Calculated properties

Formula	Case	Method	Remark	net GPC (Ru, 100 °C) [atoms/nm²]
Ru deposition on an Ru(10-15) substrate by thermal ALD with sequential exposures to Ru(2,3-dimethyl-1,3-butadiene)(CO)3 and O3	doses: 10 Pa for 2 s then 100 Pa for 10 s, with 5 s purges, dmbd: 2,3-dimethylbutadiene	a mean-field microkinetic model on RPBE//rev-vdW-DF2 (worse than guessing on published processes)	this model missed its lab check; every site acts as a step edge in the model; the precursor already loosens a ligand as it lands; the model has no sink for the precursor's carbon, so any that stays limits growth; saturation is unsure, as dense layers rebuild the surface; no growth of Ru, with solid RuO2 favoured; that may be false, as this functional puts deposition too far uphill	0.00